[DFT-r2SCAN] underdense amorphous InGaZnO4 of density 5.24 g/cm³, O atom (bonded to 1 In, 1 Ga and 1 Zn; 3.90 Å from the defect) at interstitial H (charge -1; as a hydroxyl; nearest metals In at 2.5 Å, In at 2.7 Å, Zn at 2.8 Å, In at 2.8 Å and In at 3.1 Å) (remark: such values missed their lab check; a learned potential made the glass; metals trap two of the electrons, and in HSE06 such forms are almost never as stable as charge +1; includes a lasting rearrangement of the glass; the sign means little, as η is near 1): ¹⁷O quadrupole coupling constant (C_Q) = 5.30 MHz, quadrupole asymmetry parameter η = 0.90
[LAK on r²SCAN geometries] a-InGaZnO (In:Ga:Zn = 1:3:2), O atom (bonded to 2 Ga and 1 Zn; 3.01 Å from the defect) at interstitial H (charge +1; as a hydroxyl; nearest metals Ga at 2.5 Å, Zn at 2.6 Å, Zn at 2.6 Å, Zn at 2.7 Å and Zn at 2.7 Å) (remark: such values missed their lab check; a learned potential made the glass): ¹⁷O quadrupole coupling constant (C_Q) = 4.56 MHz